Calculated properties

We ran r2SCAN ΔSCF on HSE06 geometries on an O atom (bonded to 3 Hf at 2.03 to 2.19 Å; 3.1 Å from the defect's centre; 3.4 Å into the amorphous HfO2 from the interface) at an O vacancy with added H (charge +3; 5.1 Å into the amorphous HfO2 from the interface) in a stack of a-HfO₂/a-InGaZn₄O₇ stack (remark: atoms' shifts narrowly missed their lab check; one small model of the interface; includes a wider rearrangement of the stack; atoms move off their sites; the passivant doesn't stay bonded at the defect; the defect has rebonded away from its first site) and found that its O 1s binding energy shift relative to the average inside the defect-free amorphous HfO₂ is 0.64 eV. We ran r2SCAN ΔSCF on an O atom (neighbours Zn at 1.95 Å (which has 4 O), Zn at 2.00 Å (4 O), Zn at 2.05 Å (5 O), In at 2.34 Å (5 O); 2.66 Å from the defect) at an O vacancy holding one H (charge -1; as H on metal; the missing O was bonded to 1 In, 1 Ga and 1 Zn; nearest metals Ga at 1.8 Å, Zn at 1.9 Å, Zn at 2.5 Å, In at 2.7 Å and Ga at 3.6 Å) in amorphous In-Ga-Zn oxide (In:Ga:Zn = 2:1:2) (remark: not checked against measurements; a learned potential made the glass; it may ionize in a larger cell; metals trap two of the electrons, and in HSE06 such forms are almost never as stable as charge +1; without the cell's charged background, about 0.2 eV higher per unit of positive charge) and found that its O 1s chemical shift in binding energy, referenced to the average of all O sites in the defect-free film is -0.66 eV. We ran PBEsol ΔSCF on r2SCAN+rVV10 geometries on an O atom (in CH3AlClO3; bonded to 2 O) of the adsorbed product of the step O-AlMeCl* + O3 → O-AlCl(CH2-OOOH)* (earlier: AlMe2Cl monomer binds at O-H and loses Me as CH4) on α-cristobalite SiO2(101) with 4.9 single silanols per nm² (coverage 0.61 per nm²) (remark: not checked against measurements; the product may have lower forms; less sure, as electrons probably drifted into a level that the hole pulls down) and found that its core-level O 1s binding-energy shift relative to O bonded to 2 O in gaseous O₃ is -6.26 eV. When an O atom (bonded to 2 Si at 1.63 Å with an angle of 144°; 3.1 Å from the defect's centre; 1.0 Å into the Si from the interface) at a Si dangling bond (backed by three Si, a model of the Pb1 centre) with B in place of the Si (charge -1; spin moment 1 μB; 1.0 Å into the Si from the interface) in a stack of SiO₂ on (001) silicon is calculated with HSE06 ΔSCF (remark: atoms' shifts narrowly missed their lab check; one small model of the interface; the mean of any spin-split line), the O 1s binding energy shift with respect to the same atom without the defect is -0.82 eV. We ran PBEsol ΔSCF on r2SCAN geometries on an O atom (bonded to 4 Hf at 2.08 to 2.50 Å; 2.6 Å from the defect's centre; 3.7 Å into the amorphous HfO2 from the electrode's outer plane) at interstitial O (1.4 Å outside the electrode's outer plane) in a stack of amorphous HfO₂ capacitor with W(110) electrodes and 6.2 excess O atoms per nm² (remark: atoms' shifts narrowly missed their lab check; one small model of the interface; the stack has a lower, rebuilt form; the shift's zero is unsure by a few tenths of an eV) and found that its ΔBE(O 1s) vs. the defect-free a-HfO₂ average at 3–5.5 Å from the metal is 0.27 eV, its initial-state binding-energy shift ΔE_init of O 1s w.r.t. the site average in pristine a-HfO₂ at a distance of 3 to 5.5 Å from the metal is 0.33 eV and its screening part of the O 1s XPS chemical shift, measured from the mean line position 3–5.5 Å away from the metal in amorphous HfO₂ with the defect absent is -0.06 eV. When the O atom (of those within 4 Å) whose 1s level changes most at interstitial H (charge -1) in amorphous In-Zn oxide (In:Zn = 1:5) is calculated with LAK ΔSCF on r2SCAN geometries (remark: not checked against measurements; a learned potential made the glass; without the cell's charged background, about 0.2 eV higher per unit of positive charge; some sites aren't minima in HSE06; some sites include a lasting rearrangement of the glass; most sites probably have a lower form), the average O 1s chemical shift from the mean oxygen binding energy in the defect-free film (24 sites) is -0.16 eV, the lowest O 1s core-level shift among 24 sites, relative to the mean O 1s binding energy of the defect-free film is -0.97 eV, the O 1s core-level shift (CLS) from the mean O 1s BE of the defect-free film, maximum across 24 sites is 0.51 eV, the O 1s core-level binding energy shift relative to the O average in the defect-free film, averaged over the 3 sites bonded to 1 In and 2 Zn is -0.67 eV, the O 1s core-level binding energy shift relative to the O average in the defect-free film, averaged over the 8 sites bonded to 1 In and 3 Zn is -0.05 eV and the O 1s BE shift vs. the defect-free film's O mean (average of the 7 sites with 4 Zn as bonded neighbors) is -0.17 eV. When an O atom (of a hydroxyl; neighbours Zn at 2.00 Å (which has 4 O), Zn at 2.06 Å (4 O), Zn at 2.11 Å (4 O); H at 0.987 Å; 0.99 Å from the defect) at interstitial H (charge +1; as a hydroxyl; nearest metals Zn at 2.4 Å, Zn at 2.4 Å, Zn at 2.7 Å, In at 2.8 Å and Ga at 2.9 Å) in a-InGaZnO₄ (low density, 5.24 g/cc) is calculated with HSE06 ΔSCF on r2SCAN geometries (remark: a learned potential made the glass; includes a lasting rearrangement of the glass; without the cell's charged background, about 0.2 eV higher per unit of positive charge), the O 1s chemical shift in binding energy, referenced to the average of all O sites in the defect-free film is 0.87 eV. We ran r2SCAN ΔSCF on HSE06 geometries on an O atom (bonded to 2 Si at 1.64 to 1.70 Å with an angle of 152°; 2.5 Å from the defect's centre; 2.7 Å into the amorphous Si4O5N2 from the interface) at an O vacancy with added F (charge +1; 0.3 Å into the amorphous Si4O5N2 from the interface) in a stack of Si₄O₅N₂ on (001) silicon (remark: atoms' shifts narrowly missed their lab check; one small model of the interface) and found that its O 1s binding energy shift relative to the average inside the defect-free amorphous Si₄O₅N₂ is 1.08 eV. When an O atom (bonded to 2 Si at 1.60 to 1.62 Å with an angle of 116°; 2.6 Å from the defect's centre; 4.1 Å into the amorphous Si2N2O from the other interface) at a Si dangling bond (backed by two N and one O) with added OH (charge 0; 3.9 Å into the amorphous Si2N2O from the interface) in a stack of Si2N2O on Si(001) is calculated with PBEsol ΔSCF on HSE06 geometries (remark: atoms' shifts narrowly missed their lab check; one small model of the interface), the O 1s binding energy shift relative to the average inside the defect-free amorphous Si₂N₂O is 0.73 eV, the initial-state component of the O 1s binding-energy shift, referenced to the average peak position inside the pristine a-Si₂N₂O is 0.61 eV and the core-hole relaxation contribution to the O 1s chemical shift vs. the defect-free a-Si₂N₂O interior average is 0.12 eV. When an O atom (of a hydroxyl; neighbours Zn at 1.93 Å (which has 4 O), Zn at 2.00 Å (5 O); H at 0.962 Å; 0.96 Å from the defect) at interstitial H (charge -1; as a hydroxyl; nearest metals Zn at 2.4 Å, Zn at 2.5 Å, In at 2.9 Å, Zn at 3.0 Å and In at 3.1 Å) in amorphous ternary oxide containing indium and zinc in a mole ratio of 1 to 2 is calculated with r2SCAN ΔSCF (remark: a learned potential made the glass; it may ionize in a larger cell; metals trap two of the electrons, and in HSE06 such forms are almost never as stable as charge +1; includes a lasting rearrangement of the glass; without the cell's charged background, about 0.2 eV higher per unit of positive charge), the O 1s chemical shift in binding energy, referenced to the average of all O sites in the defect-free film is 1.38 eV. We ran PBEsol ΔSCF on r2SCAN+rVV10 geometries on an O atom (bonded to C, and to Zr of the surface) of intact adsorbed EtCOOH on clean (1̄11)-oriented monoclinic ZrO₂ surface (coverage 0.75 per nm²) (remark: not checked against measurements; at best metastable, as a reacted form is lower; a bond of the surface opens) and found that its core-level O 1s binding-energy shift relative to O bonded to C in gaseous EtCOOH is -1.84 eV. When an O atom (bonded to H and C, and to 2 La of the surface) of intact adsorbed HCOOH on bare hexagonal La2O3(0001) (coverage 0.83 per nm²) is calculated with PBEsol ΔSCF on r2SCAN+rVV10 geometries (remark: not checked against measurements; at best metastable, as a reacted form is lower; a bond of the surface opens; a little less sure, as it converged slowly), the ΔEB(O 1s) referenced to gas-phase HCOOH (O bonded to H and C) is -3.73 eV. We ran HSE06 ΔSCF on an O atom (bonded to 2 Si at 1.62 Å with an angle of 128°; 2.5 Å from the defect's centre; 3.6 Å into the amorphous SiO2 from the interface) at interstitial H (charge 0; spin moment 1 μB; 1.8 Å into the amorphous SiO2 from the interface) in a stack of SiO₂/strained-Si₀.₅Ge₀.₅(001) (in-plane lattice constant of Si) (remark: atoms' shifts narrowly missed their lab check; one small model of the interface; the alloy is an ordered stand-in; the mean of any spin-split line) and found that its O 1s binding energy shift relative to the average inside the defect-free amorphous SiO₂ is -0.38 eV. We ran HSE06 ΔSCF on r2SCAN+rVV10 geometries on an O atom (in C5H2F5O2; bonded to C, and to Al of the surface; accepting an H bond from O) of reacted hexafluoroacetylacetone (enol) (split into C5H2F5O2 (on Al and N) and F (on Al)) on bare AlN(10-10) (coverage 1.08 per nm²) (remark: not checked against measurements; other products may be lower) and found that its ΔEB(O 1s) vs. O bonded to C in gas-phase Hhfac is -2.11 eV. When the O atom (of those within 4 Å) whose 1s level changes most at an O vacancy holding one H (charge +1) in amorphous multicomponent oxide with In, Ga and Zn cations in a mole ratio of 10:1:1 is calculated with LAK ΔSCF on r2SCAN geometries (remark: not checked against measurements; a learned potential made the glass; without the cell's charged background, about 0.2 eV higher per unit of positive charge; some sites aren't minima in HSE06), the average O 1s chemical shift from the mean oxygen binding energy in the defect-free film (21 sites) is 0.25 eV, the lowest O 1s core-level shift among 21 sites, relative to the mean O 1s binding energy of the defect-free film is -0.46 eV, the O 1s core-level shift (CLS) from the mean O 1s BE of the defect-free film, maximum across 21 sites is 0.88 eV, the O 1s BE shift vs. the defect-free film's O mean (average of the 7 sites with 3 In as bonded neighbors) is 0.01 eV and the O 1s BE shift vs. the defect-free film's O mean (average of the 4 sites with 4 In as bonded neighbors) is 0.19 eV. When an O atom (neighbours Ga at 1.88 Å (which has 5 O), Zn at 2.07 Å (5 O), In at 2.08 Å (5 O), Zn at 2.27 Å (5 O); 3.16 Å from the defect) at an O vacancy (charge +2; the missing O was bonded to 3 In; nearest metals In at 2.5 Å, In at 2.6 Å, In at 3.0 Å, Zn at 3.2 Å and Zn at 3.4 Å) in amorphous In-Ga-Zn oxide (In:Ga:Zn = 3:1:2) is calculated with LAK ΔSCF on r2SCAN geometries (remark: not checked against measurements; a learned potential made the glass; without the cell's charged background, about 0.2 eV higher per unit of positive charge), the O 1s chemical shift in binding energy, referenced to the average of all O sites in the defect-free film is 0.07 eV.